wurtzite BN by GW (G0W0 from PBE) → theoretical band gap 6.82 eV; vs measured: BN (phase not stated): band gap 6.4 eV (300 K, indirect)
MoSeTe [P21/m], +1.6% biaxial strain in the (001) plane by DFT-LDA → theoretical band gap 0.00 eV
calcite-type NNaO3, [0001], [11-20] shear strain component = +1.5% by HSE06@PBE → theoretical band gap 5.21 eV
monoclinic GaI [#12] by HSE06@PBE → theoretical band gap 1.30 eV